DFT results

Q: What does SevenNet-0 (machine-learned potential) give for ordered Y3Sc0.5In0.5N4 (C2/m, no. 12) (+4.5% uniaxial strain along [100])?
A: The energy relative to the unstrained cell is 21.34 meV/atom and the uniaxial stress, positive in tension is 11.02 GPa.

Task: estimate the GGA-PBEsol result for a 2D sheet of zirconium chloronitride (ZrNCl) (+2.4% biaxial strain in its plane).
Answer: energy relative to the unstrained cell 14.24 meV/atom and mean in-plane stress, positive in tension 3.918 N/m

Q: What does GGA-PBEsol give for tetragonal hafnium dioxide (-1% biaxial strain in the (110) plane) (remark: doubtful)?
A: The energy relative to the unstrained cell is 3.455 meV/atom.

Task: estimate the PET-OMat-S (machine-learned potential) result for vanadium(IV) oxide(R) (+1% uniaxial strain along [001]) (remark: doubtful: it relaxed to a cell whose proportions differ from the given one's by over 8%).
Answer: energy relative to the unstrained cell 0.755 meV/atom and uniaxial stress, positive in tension 2.469 GPa